Simulation summary

Task: estimate the DFT-PBE result for LaTaN2F2 (space group No. 36) ([001]–[010] shear strain: +1.12%).
Answer: average nearest-neighbor distance 2.094 Å, shortest center-to-vertex distance in the La coordination polyhedron 2.509 Å and longest La–X distance (X = first-shell neighbor) 2.696 Å

Task: estimate the AM05 result for L12 Fe3Pt (space group No. 221) (external pressure of 3 GPa).
Answer: density of states within about 0.2 eV of the Fermi energy 1.138 states/eV per atom, average vF 2.997 10⁵ m/s, spin polarisation in the vicinity of the Fermi level -34.76 % and largest local spin magnetic moment μ_spin 2.567 μ_B
In experiments on Fe3Pt (ordered fcc, Pm-3m) at ambient pressure, the ordered moment is 2.7 μB (for Fe).

Q: What does DFT-PBEsol give for Zr2Ru2AsP (space group No. 174)?
A: The formation energy is -1.04 eV atom⁻¹.

Q: What does GFN1-xTB (tight binding) give for GaAl2As3 (space group No. 156) ((0001) biaxial strain, ε = -1.2%)?
A: The strain energy is 2.681 meV atom⁻¹ and the average of the two in-plane principal stresses (tension taken as positive) is -1.618 GPa.

Task: estimate the BLYP result for ZrRuC (space group No. 189) ((11-20) biaxial strain, ε = -2.4%).
Answer: atomic volume 13.1 Å3/atom

Task: estimate the PET-MAD-S 1.6 (machine-learned potential) result for a sheet of WReO6 (both in-plane lattice constants changed by +4.8%).
Answer: strain energy 72.89 meV atom⁻¹ and average in-plane stress σ2D (+ tensile, − compressive) 13.11 N/m

Q: What does DFT-PBE give for B2 PtAl?
A: The bulk elastic modulus is 186 GPa.

Q: What does HSE06@PBE give for ordered WS1.75Te0.25 (space group No. 8)?
A: The computed E_gap is 1.33 eV.

Q: What does WC give for 3C-SiC (space group F-43m) (+1.5% uniaxial strain along [110], other dimensions held) (remark: doubtful: the result may have an error that comes from the set-up or the analysis)?
A: The effective mass of electrons is 0.30 mₑ.
In the lab, unstrained SiC (zincblende, F-43m) shows an electron mass of 0.31 m_e.

Q: What does DFT (LDA) give for PtCu2Al3 (space group No. 123) (at the lattice parameters of NiCu2Al3)?
A: The density of states within about 0.2 eV of the Fermi energy is 0.252 states/eV per atom.

Q: What does PET-OMat-S (machine-learned potential) give for HfWN2 (space group P-6m2)?
A: The formation energy is -0.83 eV atom⁻¹.

Task: estimate the revPBE result for MnAu2 (space group No. 139) ((001) biaxial strain, ε = +1.5%).
Answer: density of states within about 0.2 eV of the Fermi energy 0.325 states/eV per atom, average vF 7.973 10⁵ m/s, spin polarisation in the vicinity of the Fermi level -4.12 % and largest local spin magnetic moment μ_spin 3.899 μ_B
As measured, unstrained MnAu2 (CaC2 type, I4/mmm) has an ordered moment of 3 μB (for Mn).